First-principles data

Task: estimate the DFT-PBEsol result for cubic RhPS (space group P2_13, no. 198) (remark: doubtful: two programs disagree under PBEsol).
Answer: extinction coefficient at 589 nm 1.724

Task: estimate the v2-sregTM result for tetragonal GaPd3Sr (space group P4/nmm, no. 129) (remark: doubtful).
Answer: extinction coefficient at 589 nm 3.113

Task: estimate the DFT-PBEsol result for tetragonal VGeO4 (space group I4_1md, no. 109).
Answer: extinction coefficient at 589 nm 0.332 and refractive index n (λ = 193 nm) 2.204

Task: estimate the DFT-PBEsol result for tetragonal ordered In0.5Ga0.5S (space group I4/mcm, no. 140) (remark: doubtful).
Answer: extinction coefficient at 589 nm 0.345